crystal, case, method, remark, result
α-cristobalite SiO2(101) slab terminated by 2.4 Me3SiO and 2.4 OH groups per nm² of surface, "O atom (in C2H4O2; bonded to H and C) of reacted acetic acid (turned into C3H7O2 (with CH3 from the slab, on Si)), 0.61 nm⁻² coverage", r2SCAN ΔSCF on r2SCAN+rVV10 geometries, not checked against measurements; one of several forms of this termination; other products may be lower, O 1s core-electron binding energy shift (ΔCEBE) relative to the O with bonded neighbours H and C in AcOH vapour -2.58 eV; initial-state part of the O 1s shift (relative to O bonded to H and C in gaseous AcOH) -1.31 eV; final-state (screening) part of the O 1s shift (relative to O bonded to H and C in gaseous AcOH) -1.27 eV
amorphous InGaZnO4, "O atom (of a hydroxyl; neighbours Ga at 1.97 Å (which has 5 O), In at 2.15 Å (6 O); H at 0.975 Å; 0.98 Å from the defect) at interstitial H (charge -1; as a hydroxyl; nearest metals Zn at 2.2 Å, Zn at 2.3 Å, Ga at 2.4 Å, In at 2.7 Å and In at 3.0 Å)", HSE06 ΔSCF on r2SCAN geometries, "a learned potential made the glass; it may ionize in a larger cell; metals trap two of the electrons, and in HSE06 such forms are almost never as stable as charge +1; includes a lasting rearrangement of the glass; without the cell's charged background, about 0.2 eV higher per unit of positive charge", "EB(O 1s) − ⟨EB(O 1s, defect-free film)⟩ 1.40 eV"
amorphous oxide of In and Ga in the atomic ratio 3:1, "O atom (neighbours Ga at 1.84 Å (which has 4 O), In at 2.09 Å (6 O), In at 2.13 Å (5 O); 2.52 Å from the defect) at an O vacancy holding one H (charge +1; as H on metal; the missing O was bonded to 1 In and 2 Ga; nearest metals Ga at 1.7 Å, In at 2.2 Å, Ga at 2.4 Å, Ga at 2.7 Å and Ga at 3.5 Å)", LAK ΔSCF on r2SCAN geometries, "not checked against measurements; a learned potential made the glass; without the cell's charged background, about 0.2 eV higher per unit of positive charge", "EB(O 1s) − ⟨EB(O 1s, defect-free film)⟩ -0.57 eV"